First-principles data

Q: What does r2SCAN meta-GGA give for rhombohedral Ca2Ni9Zn8 (R-3m, no. 166)?
A: The net moment is 0.0 μB per atom.